With ωB97M-V//ωB97X-D3(BJ), we obtain for the gas-phase dissociative ionization e⁻ + LaH(iPr)2 → La(iPr)2 + H⁺ + 2 e⁻ (remark: not checked against measurements) a thermochemical threshold E_th(0 K) of 16.54 eV.
Calculations on a N_O-Ge_Zr pair in baddeleyite (zirconium dioxide) (charge +4, at a 3-fold site of O, C1 symmetry, local vibrational mode: the 2nd highest of 2, mainly a stretch of O-N) with RPBE at r2SCAN's lattice (remark: its lab check passed, but had no case like this) yield a harmonic frequency of 1002 1/cm.
With r2SCAN+rVV10//rev-vdW-DF2, we obtain for the SiHCl2–Cl bond-breaking step SiHCl3* → SiHCl2* + Cl* on Si-terminated CoSi2(111) with 1.8 PF3 nm⁻² preadsorbed (A = 1.12 nm²) (remark: not checked against measurements) a surface reaction energy ΔE, each adsorbate in its own cell of -0.73 eV.
Calculations on the recoil ejection of OH from the surface of monoclinic HfO2(-111) hydroxylated with 2.3 nm⁻² terminal OH and 2.3 nm⁻² bridging OH (one run with OH recoiling as a unit at an initial 8.009 eV along the outward normal, bound to the surface by 2 O–Hf bonds, its O starting 1.22 Å below the uppermost atom, 1.31 nm² supercell at 0 K) with r2SCAN molecular dynamics yield an OH kinetic energy perpendicular to the surface at 64.92 fs of 1.03 eV.